| crystal | symmetry | case | functional | remark | result |
|---|---|---|---|---|---|
| a-SiO2/β-Ga2O3(-201) | - | Ga atom (bonded to 6 O at 1.94 to 2.06 Å; 7.0 Å into the β-Ga2O3 from the interface) in a stack | HSE06 ΔSCF | atoms' shifts narrowly missed their lab check; one small model of the interface | core-level Ga 2p binding-energy shift (relative to the mean line inside the β-Ga2O3) 0.01 eV |
| Ni2Si | Pnma, #62 | Ni lattice sites left vacant at random, 3.1 defects per 100 lattice sites, i.e. 5% of the Ni sublattice | r2SCAN on PBEsol geometries | - | rough share of the projected density of states at the Fermi level (on Si) 7 %; rough share of the projected density of states at the Fermi level (on Ni) 93 % |
| one Sn atom on free-standing monolayer 1H-WS2 with two neighbouring empty S columns | - | - | r2SCAN+rVV10 | this method missed its lab check | energy relative to the free atom (at the transition state for passing through) -0.08 eV; energy relative to bulk Sn (at the transition state for passing through) 3.32 eV; energy relative to an adatom on the pristine sheet (at the transition state for passing through) 0.94 eV |
| Si(001)-(2×1):H surface (termination intact outside the sites involved) | - | band of the antisymmetric Ge-Si stretch of Si bonded to two Cl and two Ge (one mode per cell) at the reacting site after the step SiCl2(g) → SiCl2* (at the two atoms of one dimer (bare Ge and bare Ge)), computational cell 2.4 nm² in area | rev-vdW-DF2 | the product may have lower forms | harmonic wavenumber 337 cm-1 |
| NiAl | Pm-3m, #221 | Ti diffusing by the vacancy mechanism, substitutional on the Al site, paired with V_Al | r²SCAN | this method missed its lab check; an upper bound | activation energy of diffusion at a fixed vacancy concentration 1.95 eV |
| antipolar orthorhombic (Pbca) ZrO2 with Si on 6.25% of the cation sites | - | clamped to the polar phase's (111) plane at +2% biaxial strain, in its own lowest orientation, one quasi-random Zr30Si2O64 cell | r2SCAN+rVV10 | - | mean Bader charge of Si 3.28 e; mean Bader charge of Zr 2.69 e; mean Bader charge of O -1.36 e |
| elementary step SiF3N(CH3)2* → SiF2N(CH3)2* + F* on the Si-terminated (011) surface of MnP-type RhSi (axes b < a < c) | - | - | r2SCAN+rVV10//rev-vdW-DF2 | not checked against measurements | reaction energy (each species adsorbed separately) -1.42 eV |
| amorphous indium gallium oxide (In:Ga = 1:1 in atomic ratio) with interstitial hydrogen | - | 180-atom supercell, sample 6, E_F at the CBM, referenced to ½H2 | r²SCAN | a learned potential made the glass; the activation energy is too high, to judge by measurements | lowest formation energy plus long-range migration barrier (charge +1) 0.30 eV |